DFT results

Li4Mg4AsP3 in P-43m, No. 215 by MS2 (remark: doubtful: it includes the strain energy of another functional's geometry) → enthalpy of formation -0.84 eV/atom
molybdenum monophosphide (MoP) in P-6m2, No. 187, (11-20) slab, 9.6 Å thick film by DFT (PBE) (remark: doubtful: it includes the strain energy of another functional's geometry) → specific surface energy 2.41 J m⁻²
KNiPS4 in P42/mnm, No. 136, neutral vacancy on the phosphorus sublattice, 28-atom cell, μi = μi(pure element) by DFT (PBEsol) → E_form 3.24 eV
NbWS4 in P-6m2, No. 187, scandium incorporated on the niobium sublattice, 1-in-4 replacement by GFN1-xTB (tight binding) (remark: doubtful: the average over energy may be far from the value at the Fermi level itself, and can even change the other way) → D(E) averaged from about 0.4 eV below to about 0.4 eV above EF 0.420 states/eV per atom
hexagonal tungsten mononitride (11-20) surface in P-6m2, No. 187, 7.2 Å thick film by DFT (PBE) → D(E) averaged from about 0.2 eV below to about 0.2 eV above EF 0.636 states/eV per atom
EuFe2As2 in I4/mmm, (101) surface, 3.7 Å film by DFT (PBEsol) → specific surface energy 1.40 J m⁻²
Co2CuAl (001) surface in C2/c, No. 15, 8.3 Å thick film by DFT (PBEsol) → magnetic moment 0.58 μB/atom
CuAu-ordered AlGaAs2 in P-4m2 by DFT (PBEsol) (remark: doubtful) → mean atomic volume 22.8 A^3/atom